First-principles data

Crystal, Symmetry, Case, Method, Remark, Result
Sc3Pt2Ga3, No. 189, -, r2SCAN, -, lattice constant a 7.072 Å; lattice constant c 3.363 Å; density 8.369 g/cm³; mean distance to the nearest neighbour 2.749 Å; shortest distance between two atoms 2.724 Å
Na3BrI2, No. 71, -, M11, -, calculated widest gap near the Fermi level 9.364 eV; calculated gap between filled and empty levels 9.364 eV
Rb3RhH6, No. 225, -, r2SCAN, -, volume 16.4 Å³ per atom
TaNbTe8, P422, -, SCAN, doubtful: the cell and its end members may not have kept one structure, energy of mixing from TaTe4 and NbTe4 in the P4/mcc structure -0.785 meV/atom
La2Rh4GaAs3, No. 21, "platinum incorporated on the rhodium sublattice (site 2 of 3), substituted fraction x = 1/12", AM05, -, density of states within about 0.4 eV of the Fermi level 0.674 states/eV per atom
GeCu2O4, No. 15, "zinc incorporated on the germanium sublattice, substituted fraction x = 1/4", MS2, -, net spin moment of the cell 0.001 μB; largest spin moment on one atom 0.558 μB
LaZr4Se8, No. 166, "tellurium incorporated on the selenium sublattice (3-fold site), substituted fraction x = 1/16", LDA, doubtful: it includes the strain energy of another functional's geometry, substitution energy 0.75 eV
V2MoS6, No. 12, "ultrathin sheet, 1L", PBEsol+DMFT, -, largest lasting moment of a d shell in the paramagnet 0.194 μB; largest instantaneous moment of a d shell 1.779 μB; mass enhancement of the quasiparticles 1.214